First-principles data

MgInAlO4 (Imma), point defect V_In (q = 0), 28-atom cell / r2SCAN / mean outward NN displacement Δr around the defect: 0.072 Å / maximum host-atom displacement: 0.109 Å
GeSi6 (Cm), point defect V_Si (q = 0) (site 1 of 12), 42-atom cell / r2SCAN / mean outward NN displacement Δr around the defect: -0.234 Å / maximum host-atom displacement: 0.255 Å
GaB4P5 (Cm), neutral P vacancy (site 1 of 5), 30-atom cell / PBEsol / mean outward NN displacement Δr around the defect: 0.257 Å / maximum host-atom displacement: 0.325 Å
GeSi9 (I-4), neutral Si vacancy (site 2 of 3), 40-atom cell / r2SCAN / mean outward NN displacement Δr around the defect: -0.279 Å / maximum host-atom displacement: 0.401 Å
LaPt3Si (Pm), neutral La vacancy, 30-atom cell / r2SCAN / mean outward NN displacement Δr around the defect: -0.031 Å / maximum host-atom displacement: 0.136 Å
WMo3Se8 (P-6m2), point defect V_Se (q = 0) (site 3 of 4), 36-atom cell / PBE+D3(BJ) / mean outward NN displacement Δr around the defect: -0.021 Å / maximum host-atom displacement: 0.052 Å
WMoC2 (Pmm2), point defect V_Mo (q = 0), 32-atom cell / PBEsol / mean outward NN displacement Δr around the defect: 0.101 Å / maximum host-atom displacement: 0.106 Å
W3Re (Pm-3n), point defect V_W (q = 0), 32-atom cell / PBEsol / mean outward NN displacement Δr around the defect: -0.038 Å / maximum host-atom displacement: 0.141 Å
ScGa3Al2N6 (Cm), point defect V_N (q = 0) (site 1 of 6), 36-atom cell / PBE / mean outward NN displacement Δr around the defect: 0.015 Å / maximum host-atom displacement: 0.159 Å
Sc2InAl2N5 (Cm), point defect In_Al (q = 0) (6-fold site), 30-atom cell / PBE / mean outward NN displacement Δr around the defect: 0.153 Å / maximum host-atom displacement: 0.376 Å
In2Ga3AlAs6 (P3m1), point defect Ga_As (q = 0) (site 4 of 6), 36-atom cell / PBEsol / mean outward NN displacement Δr around the defect: -0.021 Å / maximum host-atom displacement: 0.025 Å
silica (P2_1), point defect V_O (q = 0) (site 1 of 4), 36-atom cell / PBEsol / mean outward NN displacement Δr around the defect: -0.315 Å / maximum host-atom displacement: 0.854 Å
Sc2InGaO6 (P-3m1), neutral Ga-on-Sc antisite, 30-atom cell / PBEsol / mean outward NN displacement Δr around the defect: -0.085 Å / maximum host-atom displacement: 0.115 Å
InAl3O6 (R3), point defect V_O (q = 0) (3-fold site), 40-atom cell / PBE / mean outward NN displacement Δr around the defect: 0.115 Å / maximum host-atom displacement: 0.347 Å
In2Al4P3As3 (Cm), point defect V_As (q = 0) (next to 3 Al and 1 In), 36-atom cell / r2SCAN / mean outward NN displacement Δr around the defect: -0.189 Å / maximum host-atom displacement: 0.701 Å
In2MnFeO6 (P-6m2), neutral In vacancy, 30-atom cell / PBE (remark: not the ground state) / mean outward NN displacement Δr around the defect: 0.305 Å / maximum host-atom displacement: 0.383 Å
rhombohedral germanium telluride, point defect V_Ge (q = 0), 32-atom cell / PBE / mean outward NN displacement Δr around the defect: 0.056 Å / maximum host-atom displacement: 0.137 Å
VW4Ge3Si7 (Cm), point defect v_Si (q = 0) (site 3 of 7), 30-atom cell / PBEsol / mean outward NN displacement Δr around the defect: -0.023 Å / maximum host-atom displacement: 0.134 Å
TaMoCN (P3m1), point defect V_N (q = 0), 36-atom cell / PBE / mean outward NN displacement Δr around the defect: 0.061 Å / maximum host-atom displacement: 0.089 Å
In5P4As (Cm), point defect V_In (q = 0) (site 4 of 5), 30-atom cell / r2SCAN / mean outward NN displacement Δr around the defect: -0.160 Å / maximum host-atom displacement: 0.206 Å
C15 HfZn2 (Fd-3m), neutral Hf vacancy, 24-atom cell / r2SCAN / mean outward NN displacement Δr around the defect: -0.018 Å / maximum host-atom displacement: 0.197 Å
Si4GeC3 (P-43m), neutral Si vacancy, 32-atom cell / PBEsol / mean outward NN displacement Δr around the defect: -0.424 Å / maximum host-atom displacement: 1.741 Å
Ru3Pt (Imm2), point defect Ru_Pt (q = 0), 36-atom cell / r2SCAN / mean outward NN displacement Δr around the defect: -0.027 Å / maximum host-atom displacement: 0.037 Å
GaAl5P6 (P3m1), point defect V_Al (q = 0) (site 5 of 5), 36-atom cell / PBEsol / mean outward NN displacement Δr around the defect: -0.178 Å / maximum host-atom displacement: 0.202 Å
HfWCN (P3m1), point defect V_C (q = 0), 36-atom cell / r2SCAN / mean outward NN displacement Δr around the defect: 0.029 Å / maximum host-atom displacement: 0.039 Å
InGa3As4 (P-4m2), neutral Ga vacancy (site 2 of 2), 32-atom cell / LDA / mean outward NN displacement Δr around the defect: -0.285 Å / maximum host-atom displacement: 0.297 Å
Nb2CP (P63/mmc), neutral P vacancy, 32-atom cell / r2SCAN / mean outward NN displacement Δr around the defect: 0.038 Å / maximum host-atom displacement: 0.051 Å
1T-HfSe2 (P-3m1), neutral Se vacancy, 27-atom cell / PBE+D3(BJ) / mean outward NN displacement Δr around the defect: 0.309 Å / maximum host-atom displacement: 0.309 Å
rock-salt NaCl (Fm-3m), neutral Cl vacancy, 32-atom cell / PBE / mean outward NN displacement Δr around the defect: 0.035 Å / maximum host-atom displacement: 0.035 Å
ZrPCl (P3m1), neutral Cl vacancy, under +2.4% of biaxial strain in the (0001) plane, 27-atom cell / PBE+D3(BJ) / mean outward NN displacement Δr around the defect: 0.141 Å / maximum host-atom displacement: 0.168 Å
RbLaS2 (R-3m), point defect V_Rb (q = 0), 28-atom cell / PBEsol / mean outward NN displacement Δr around the defect: 0.070 Å / maximum host-atom displacement: 0.082 Å
TaNbC2 (P-6m2), point defect Ta_Nb (q = 0), 32-atom cell / PBE / mean outward NN displacement Δr around the defect: -0.010 Å / maximum host-atom displacement: 0.010 Å